{"compound": "Ba8Ag2Ga", "space_group": "Cm, #8", "method": "r2SCAN", "volume magnetization μ0M [T]": 0.007, "Fermi-level spin polarization [%]": 23}
{"compound": "NaLi3U2Se6", "space_group": "C2/m", "method": "r2SCAN", "volume magnetization μ0M [T]": 0.16, "Fermi-level spin polarization [%]": 100}
{"compound": "Ba2MgGa", "space_group": "Cmcm, #63", "method": "r2SCAN", "volume magnetization μ0M [T]": 0.040, "Fermi-level spin polarization [%]": 21}
{"compound": "Pd3Pt", "space_group": "I4/mmm, #139", "method": "r2SCAN", "volume magnetization μ0M [T]": 0.35, "Fermi-level spin polarization [%]": -56}
{"compound": "V2Fe3Ni3", "space_group": "Pmmm", "method": "r2SCAN", "volume magnetization μ0M [T]": 0.47, "Fermi-level spin polarization [%]": -90}
{"compound": "NaV6O11", "space_group": "Cmc21, #36", "method": "r²SCAN+U", "volume magnetization μ0M [T]": 0.56}
{"compound": "Rb3NaZn2F9", "space_group": "P-3m1", "method": "r2SCAN", "volume magnetization μ0M [T]": 0.054, "Fermi-level spin polarization [%]": -100}
{"compound": "Ni2PuO6", "space_group": "Pnnm, #58", "method": "r²SCAN+U", "volume magnetization μ0M [T]": 0.46, "Fermi-level spin polarization [%]": 100}